First-principles data

compound; case; functional; remark; rate coefficient for ionization by electron impact (Maxwell–Boltzmann distribution, k_BT_e = 2 eV) [m³/s]; rate coefficient for ionization by electron impact (Maxwell–Boltzmann distribution, k_BT_e = 3 eV) [m³/s]; rate coefficient for ionization by electron impact (Maxwell–Boltzmann distribution, k_BT_e = 5 eV) [m³/s]; rate coefficient for ionization by electron impact (Maxwell–Boltzmann distribution, k_BT_e = 10 eV) [m³/s]
gaseous ScH2; name: scandium dihydride; binary-encounter-Bethe (BEB) theory on Hartree-Fock orbitals with an ωB97M-V threshold; "not checked against measurements; Hartree-Fock's electronic state may differ from DFT's"; 7.1e-16; 3.7e-15; 1.6e-14; 6e-14
gaseous AlPhCl2; name: dichloro(phenyl)aluminium; binary-encounter-Bethe (BEB) theory on Hartree-Fock orbitals with an ωB97M-V threshold; not checked against measurements; 5e-16; 4.1e-15; 2.7e-14; 1.4e-13
gaseous ReO(OH); name: hydroxooxorhenium; binary-encounter-Bethe (BEB) theory on Hartree-Fock orbitals with an ωB97M-V threshold; "not checked against measurements; Hartree-Fock's electronic state may differ from DFT's"; 2.6e-16; 1.8e-15; 1.1e-14; 5.4e-14
gaseous SOCl2; name: thionyl chloride; binary-encounter-Bethe (BEB) theory on Hartree-Fock orbitals with an ωB97M-V threshold; not checked against measurements; 1.1e-16; 1.2e-15; 9.7e-15; 5.9e-14
gaseous AlMe(O2CH); name: (formato)(methyl)aluminium; binary-encounter-Bethe (BEB) theory on Hartree-Fock orbitals with an ωB97M-V threshold; not checked against measurements; 6.5e-16; 3.3e-15; 1.6e-14; 7.3e-14
gaseous YF2; name: yttrium difluoride; binary-encounter-Bethe (BEB) theory on Hartree-Fock orbitals with an ωB97M-V threshold; "not checked against measurements; Hartree-Fock's electronic state may differ from DFT's"; 1.2e-15; 4.7e-15; 1.6e-14; 5.4e-14
gaseous tBuNHNH2; name: tert-butylhydrazine; binary-encounter-Bethe (BEB) theory on Hartree-Fock orbitals with an ωB97M-V threshold; not checked against measurements; 3.2e-16; 2.6e-15; 1.8e-14; 9.9e-14
gaseous AlMe2(SH); name: dimethyl(sulfanyl)aluminium; binary-encounter-Bethe (BEB) theory on Hartree-Fock orbitals with an ωB97M-V threshold; not checked against measurements; 3.6e-16; 2.9e-15; 1.9e-14; 9.6e-14
gaseous GaCl; name: gallium monochloride; binary-encounter-Bethe (BEB) theory on Hartree-Fock orbitals with an ωB97M-V threshold; not checked against measurements; 2.2e-16; 1.8e-15; 1.1e-14; 5.2e-14
gaseous Sn(NMe2)2; name: bis(dimethylamido)tin; binary-encounter-Bethe (BEB) theory on Hartree-Fock orbitals with an ωB97M-V threshold; not checked against measurements; 1e-15; 6.2e-15; 3.2e-14; 1.5e-13
gaseous ReBr5; name: rhenium pentabromide; binary-encounter-Bethe (BEB) theory on Hartree-Fock orbitals with an ωB97M-V threshold; "not checked against measurements; its ionization threshold is unsure; Hartree-Fock's electronic state may differ from DFT's"; 8.3e-16; 6.4e-15; 3.9e-14; 1.9e-13
gaseous TaF4(SMe); name: tetrafluoro(methanethiolato)tantalum; binary-encounter-Bethe (BEB) theory on Hartree-Fock orbitals with an ωB97M-V threshold; "not checked against measurements; Hartree-Fock's electronic state may differ from DFT's"; 1.7e-16; 1.5e-15; 1.1e-14; 6.6e-14
gaseous InOI; name: iodooxoindium; binary-encounter-Bethe (BEB) theory on Hartree-Fock orbitals with an ωB97M-V threshold; not checked against measurements; 4.8e-16; 3.4e-15; 1.9e-14; 8.5e-14
gaseous In(OSiH3); name: (siloxo)indium; binary-encounter-Bethe (BEB) theory on Hartree-Fock orbitals with an ωB97M-V threshold; not checked against measurements; 2.7e-16; 2.2e-15; 1.4e-14; 6.8e-14
gaseous Si(allyl)Cl3; name: (allyl)trichlorosilane; binary-encounter-Bethe (BEB) theory on Hartree-Fock orbitals with an ωB97M-V threshold; not checked against measurements; 2.9e-16; 2.8e-15; 2.1e-14; 1.2e-13
gaseous WCl5(C2H4); name: pentachloro(ethylene)tungsten; binary-encounter-Bethe (BEB) theory on Hartree-Fock orbitals with an ωB97M-V threshold; "not checked against measurements; its ionization threshold is unsure; Hartree-Fock's electronic state may differ from DFT's"; 3.9e-16; 3.7e-15; 2.8e-14; 1.6e-13